Computed values

Crystal & Case & Theory & Remark & U_eff (q = 0) [eV] \\
\hline
interstitial hydrogen near the interface between nitrided SiO2 and 4H-SiC(11-20) & 4.9 Å into the amorphous SiO2 from interface 2, bonded to 1 O at charge +1, bonded to 1 Si at charge -1 & r2SCAN & one site in one model; its depth differs with its charge; the same calculation in HSE06 missed its lab check & -0.91 \\